{"formula": "(11-20)-oriented MgCdZn2S4 surface", "sg": "P3m1", "case": "7.9 Å slab", "xc": "PET-MAD-S 1.6 (machine-learned potential)", "surface energy [J/m2]": 0.47}
{"formula": "(11-20)-oriented InGaPAs surface", "sg": "P3m1", "case": "8.1 Å slab", "xc": "r2SCAN", "remark": "doubtful: it includes the strain energy of another functional's geometry", "surface energy [J/m2]": 0.60}
{"formula": "(11-20)-oriented MgZnSe2 surface", "sg": "R3m", "case": "8.3 Å slab", "xc": "SevenNet-0 (machine-learned potential)", "surface energy [J/m2]": 0.40}
{"formula": "(100)-oriented LaNi2Ge2 surface", "sg": "I4/mmm", "case": "8.3 Å slab", "xc": "PBE", "remark": "doubtful: it includes the strain energy of another functional's geometry", "surface energy [J/m2]": 1.18}
{"formula": "(100)-oriented BaZnOS surface", "sg": "Cmcm", "case": "9.8 Å slab", "xc": "revTPSS", "remark": "doubtful: it includes the strain energy of another functional's geometry", "surface energy [J/m2]": 0.76}
{"formula": "(11-20)-oriented Ni2AuAlSb2 surface", "sg": "R3m", "case": "4.2 Å slab", "xc": "PBEsol", "surface energy [J/m2]": 1.04}
{"formula": "(010)-oriented Ba2LaNbO6 surface", "sg": "C2/m", "case": "6.1 Å slab", "xc": "SevenNet-l3i5+D3(BJ) (machine-learned potential)", "surface energy [J/m2]": 1.04}
{"formula": "(110)-oriented MnAu4 surface", "sg": "I4/m", "case": "4.5 Å slab", "xc": "PBEsol", "surface energy [J/m2]": 1.31}
{"formula": "(111)-oriented Cu3Ni surface", "sg": "Pm-3m", "case": "8.2 Å slab", "xc": "EAM (force field)", "surface energy [J/m2]": 1.54}
{"formula": "(11-20)-oriented PdCoO2 delafossite surface", "case": "7.2 Å slab", "xc": "PET-OMat-S (machine-learned potential)", "surface energy [J/m2]": 1.25}
{"formula": "(10-10)-oriented MnPdGe surface", "sg": "P-62m", "case": "4.1 Å slab", "xc": "PBEsol", "surface energy [J/m2]": 1.55}
{"formula": "(100)-oriented C54 TiSi2 surface", "case": "6.0 Å slab", "xc": "PBE", "surface energy [J/m2]": 2.09}
{"formula": "W2MoSi6", "sg": "C2/m", "case": "(100) surface, 15.6 Å film", "xc": "RPBE", "remark": "doubtful: it includes the strain energy of another functional's geometry", "surface energy [J/m2]": 2.43}
{"formula": "(11-20)-oriented AgInTe2 surface", "sg": "R3m", "case": "7.0 Å slab", "xc": "PBEsol", "remark": "doubtful: it includes the strain energy of another functional's geometry", "surface energy [J/m2]": 0.28}
{"formula": "(10-10)-oriented Nb2CN surface", "sg": "R-3m", "case": "3.6 Å slab", "xc": "PBE", "remark": "doubtful: it includes the strain energy of another functional's geometry", "surface energy [J/m2]": 2.21}
{"formula": "(10-11)-oriented rhombohedral In2O3 surface", "case": "4.6 Å slab", "xc": "RPBE", "surface energy [J/m2]": 0.94}
{"formula": "(110)-oriented rock-salt SnSe surface", "sg": "Fm-3m", "case": "6.3 Å slab", "xc": "PET-OMat-S (machine-learned potential)", "surface energy [J/m2]": 0.46}
{"formula": "Fe2As", "sg": "P4/nmm", "case": "(100) surface, 5.4 Å film", "xc": "WC", "remark": "doubtful: it includes the strain energy of another functional's geometry", "surface energy [J/m2]": 2.19}
{"formula": "(010)-oriented SnGeN2 surface", "sg": "Ima2", "case": "11.7 Å slab", "xc": "PET-OMat-S (machine-learned potential)", "surface energy [J/m2]": 0.96}
{"formula": "SrCuNiAs2", "sg": "I-4m2", "case": "(100) surface, 8.3 Å film", "xc": "PBEsol", "surface energy [J/m2]": 0.96}
{"formula": "GeSiN2O", "sg": "P21", "case": "(001) surface, 19.2 Å film", "xc": "PET-OMAD-S (machine-learned potential)", "surface energy [J/m2]": 1.56}
{"formula": "Hg2STe", "sg": "P3m1", "case": "(11-20) surface, 8.8 Å film", "xc": "PBEsol", "surface energy [J/m2]": 0.10}
{"formula": "(11-20)-oriented In2Ga3As4Sb surface", "sg": "R3m", "case": "4.2 Å slab", "xc": "PBEsol", "surface energy [J/m2]": 0.46}
{"formula": "(010)-oriented CoPtSi2 surface", "sg": "Pmc21", "case": "17.7 Å slab", "xc": "PW91", "remark": "doubtful: it includes the strain energy of another functional's geometry", "surface energy [J/m2]": 1.97}
{"formula": "(001)-oriented rock-salt LuBi surface", "sg": "Fm-3m", "case": "12.3 Å slab", "xc": "optB86b-vdW", "remark": "doubtful: it includes the strain energy of another functional's geometry", "surface energy [J/m2]": 0.66}
{"formula": "(100)-oriented AlPb surface", "sg": "C2/m", "case": "10.6 Å slab", "xc": "PBE", "remark": "doubtful: it includes the strain energy of another functional's geometry", "surface energy [J/m2]": 0.40}
{"formula": "(010)-oriented TiPdSi2 surface", "sg": "P21/m", "case": "7.0 Å slab", "xc": "PET-OMat-S (machine-learned potential)", "surface energy [J/m2]": 1.27}
{"formula": "(100)-oriented TiVCo2Si2 surface", "sg": "Pmn21", "case": "3.6 Å slab", "xc": "PBE", "surface energy [J/m2]": 2.48}
{"formula": "(001)-oriented η-AuSn4 surface", "sg": "Ccce", "case": "13.0 Å slab", "xc": "MACE-MPA-0 (machine-learned potential)", "surface energy [J/m2]": 0.38}
{"formula": "(11-20)-oriented Pb2SSe surface", "sg": "R-3m", "case": "4.3 Å slab", "xc": "LDA", "remark": "doubtful: it includes the strain energy of another functional's geometry", "surface energy [J/m2]": 0.41}
{"formula": "(010)-oriented Nb2O5 surface", "sg": "Pmmn", "case": "19.5 Å slab", "xc": "PBEsol", "surface energy [J/m2]": 0.79}
{"formula": "Na3AsSe4", "sg": "P-421c", "case": "(100) surface, 11.1 Å film", "xc": "PET-MAD-S 1.6+D3(BJ) (machine-learned potential)", "surface energy [J/m2]": 0.41}